Pt3Au intermetallic (Pmmm), (110) facet, 4.6 Å film by r2SCAN -> specific surface energy 1.51 J/m^2
RbSrCl2Br (P4/mbm), (100) facet, 3.8 Å film by evGW0@r2SCAN (remark: doubtful) -> theoretical minimum direct band gap 8.065 eV
YCuBC (P4/nmm), (100) surface, 7.1 Å film by r2SCAN -> ⟨d_NN⟩ 1.857 Å, z_max − z_min of the slab's atomic positions 5.275 Å, smallest interatomic separation 1.407 Å
PdNiSn (P21/m), (100) surface, 7.7 Å film by SG4 -> workfunction 4.34 eV
YVN2 (P63/mmc), neutral Y vacancy, 32-atom cell, from the pure elements by r2SCAN -> E_form 4.26 eV
cesium copper gold chloride Cs2CuAuCl6 (I4/mmm) by HSE06 (remark: doubtful: two programs disagree under PBEsol) -> R(589 nm) 26.95 %, extinction coefficient at 589 nm 1.352
lanthanum diselenide (LaSe2) (P21/c), (001) facet, 16.8 Å film by LDA -> valence band maximum below the vacuum level 4.82 eV
titanium aluminum oxide Ti6Al2O (Fm-3m) by HSE06 -> theoretical widest band gap in the vicinity of the Fermi level 0.247 eV, theoretical gap between the highest occupied and lowest unoccupied levels 0.247 eV
LaYAgAl intermetallic (F-43m), (110) facet, 7.8 Å film by HSE06 (remark: doubtful: the cell's symmetry or starting geometry may have kept it from a lower structure) -> workfunction 3.38 eV
barium platinum phosphide BaPtP2 (P2/m), neutral barium vacancy (V_Ba), 32-atom cell by r2SCAN -> average displacement of first-nearest-neighbor atoms away from the defect site 0.046 Å, maximum host-atom displacement 0.304 Å
CuAsF5 (C2/c) by rVV10 (remark: not the ground state) -> G_Hill 14.69 GPa, VRH-averaged elastic modulus E 37.51 GPa, largest atomic spin magnetic moment 0.730 Bohr magnetons, ν_VRH 0.277
Sb2Se2Te (R3m), I substituting for Se (6-fold site), 1 in 14 by PET-OMat-S (machine-learned potential) (remark: doubtful: it includes the strain energy of another functional's geometry) -> energy of substitution 0.38 eV
Ag2HgGeTe4 (I-42m), (100) facet, 9.5 Å film by HSE12s -> theoretical E_g 0.64 eV
half-Heusler TiPtGe (F-43m), Ru substituting for Ge, 1 in 8 by DD-RSH-CAM -> theoretical widest band gap in the vicinity of the Fermi level 0.503 eV, theoretical gap between the highest occupied and lowest unoccupied levels 0.503 eV
TiVRhGa intermetallic (F-43m), (110) facet, 6.5 Å film by HSE06 -> net spin moment 0.75 μB per atom
LaScPd6 (P4/mmm), neutral La vacancy, 32-atom cell, from the pure elements by r2SCAN -> E_form 4.78 eV
hafnium tungsten ruthenium oxide HfW2RuO8 (Cmm2), (010) facet, 6.9 Å film by r2SCAN -> ⟨d_NN⟩ 1.919 Å, z_max − z_min of the slab's atomic positions 6.464 Å, smallest interatomic separation 1.837 Å
AlB2-type zirconium boride, magnesium dopant on a zirconium site (Mg_Zr), 1 in 8 by AM05 -> electronic density of states near the Fermi level (within about 0.4 eV) 0.140 states/eV per atom
Ga5AlP2As4 (P3m1), germanium dopant on a phosphorus site (Ge_P) (site 2 of 2), 1 in 8 by r2SCAN (remark: doubtful: the moment doesn't fit the electron count, so bands are partly filled on this k-mesh) -> total spin magnetic moment of the cell 0.556 Bohr magnetons, largest atomic spin magnetic moment 0.084 Bohr magnetons
Rb2MgCl2Br2 (I4/mmm), (100) facet, 10.0 Å film by HSE06 -> theoretical minimum direct band gap 5.135 eV
Rb3K2LiBi2 (R-3m) by PBEsol -> B_0 12 GPa
Cu3SbTeS3 (Cm) by GAM -> electronic density of states near the Fermi level (within about 0.4 eV) 0.374 states/eV per atom
scandium vanadium chromium oxide ScVCr2O6 (R3) by BEEF-vdW (remark: doubtful) -> theoretical widest band gap in the vicinity of the Fermi level 0.761 eV
delta-MoN (P63mc), Li substituting for Mo (site 1 of 2), 1 in 16 by LDA (remark: doubtful: it includes the strain energy of another functional's geometry) -> energy of substitution -0.36 eV